DFT results

PBEsol gives IrTi3N [Pm-3m] (remark: without LO-TO splitting) a highest phonon wavenumber at q = 0 (without LO–TO splitting) of 694 cm-1.

SevenNet-0 (machine-learned potential) gives Pd5La [F-43m] (remark: without LO-TO splitting) a highest phonon wavenumber at q = 0 (without LO–TO splitting) of 259 cm-1.

PBEsol gives SnLa [Pm-3m] (remark: without LO-TO splitting) a highest phonon wavenumber at q = 0 (without LO–TO splitting) of 110 cm-1.

PET-OMat-S (machine-learned potential) predicts that GaHf2N [P63/mmc] (remark: without LO-TO splitting) has a highest phonon wavenumber at q = 0 (without LO–TO splitting) of 532 cm-1.

r²SCAN+rVV10 gives Pt2V2Se5Te3 [P3m1] (remark: without LO-TO splitting) a highest phonon wavenumber at q = 0 (without LO–TO splitting) of 264 cm-1.

PET-OMAD-S+D3(BJ) (machine-learned potential) predicts that SbGaS3 [R3m] (remark: without LO-TO splitting) has a highest phonon wavenumber at q = 0 (without LO–TO splitting) of 335 cm-1.

HSE06 gives Mn3CrV2 [R-3m] (remark: without LO-TO splitting) a highest phonon wavenumber at q = 0 (without LO–TO splitting) of 416 cm-1.

PBEsol gives Hf4C2TeSe [P-6m2] (remark: without LO-TO splitting) a highest phonon wavenumber at q = 0 (without LO–TO splitting) of 574 cm-1.

PBEsol predicts that SnZrMg2O6 [R3] (remark: without LO-TO splitting) has a highest phonon wavenumber at q = 0 (without LO–TO splitting) of 705 cm-1.

PET-MAD-S 1.6 (machine-learned potential) predicts that Ca2K3F7 [I4/mmm] (remark: without LO-TO splitting) has a highest phonon wavenumber at q = 0 (without LO–TO splitting) of 458 cm-1.

PET-OMat-S (machine-learned potential) gives BSiPN4 [R3] (remark: without LO-TO splitting) a highest phonon wavenumber at q = 0 (without LO–TO splitting) of 1358 cm-1.

PBEsol gives Fe2NbSr3S9 [P-3m1] (remark: without LO-TO splitting) a highest phonon wavenumber at q = 0 (without LO–TO splitting) of 429 cm-1.

MACE-MPA-0 (machine-learned potential) predicts that CuAg3Co3 [Cm] (remark: without LO-TO splitting) has a highest phonon wavenumber at q = 0 (without LO–TO splitting) of 202 cm-1.

HSE06 gives Ca3Ag2Sn [P4/mmm] (remark: without LO-TO splitting) a highest phonon wavenumber at q = 0 (without LO–TO splitting) of 176 cm-1.

PET-OMat-S (machine-learned potential) predicts that Zr2Pt2GaAl [P-6m2] (remark: without LO-TO splitting) has a highest phonon wavenumber at q = 0 (without LO–TO splitting) of 313 cm-1.

PET-OMAD-S+D3(BJ) (machine-learned potential) gives GaAl5P4Sb2 [Cm] (remark: without LO-TO splitting) a highest phonon wavenumber at q = 0 (without LO–TO splitting) of 441 cm-1.